Co8FeY2Lu [No. 160] by N12 (remark: doubtful: it includes the strain energy of another functional's geometry) → mixing energy relative to LuY2Fe9 and LuY2Co9 in the R-3m structure -16.50 meV per atom